Calculated properties

gas-phase dissociative ionization e⁻ + Ge(NH2)(dmamp) → Ge(NH2)⁺ + dmamp + 2 e⁻, dmamp: 1-dimethylamino-2-methyl-2-propoxo
functional: r2SCAN-D4//ωB97X-D3(BJ)
remark: not checked against measurements
reaction threshold energy from thermochemistry at 0 K: 10.76 eV